First-principles data

Nb3W in Fm-3m, (331) surface; DFT (PBEsol); surface formation energy: 2.81 J/m^2
TaNiB₂ in #12, (3 1 1̄) facet, no spin; DFT (PBEsol); surface formation energy: 3.11 J/m^2
Zn₂AsBr in #122, (2 1 1) facet; r2SCAN+rVV10 (remark: perhaps lowered by a distortion); surface formation energy: 0.52 J/m^2
NaZn₉Ga₂ in #141, (1 0 0) facet; r2SCAN meta-GGA; surface formation energy: 0.76 J/m^2
LiMg₂AlS₄ in #82, (1 1 0) facet; r2SCAN meta-GGA; surface formation energy: 0.81 J/m^2
TaMo in Pm-3m, (111) surface; r2SCAN meta-GGA; surface formation energy: 3.30 J/m^2
LiBa₄Ir₃N₆ in #229, (1 1 0) facet; r2SCAN meta-GGA (remark: may be polar); surface formation energy: 0.73 J/m^2
Hf₃Cu₄Si₂ in #189, (112̄1) facet; r2SCAN meta-GGA; surface formation energy: 2.06 J/m^2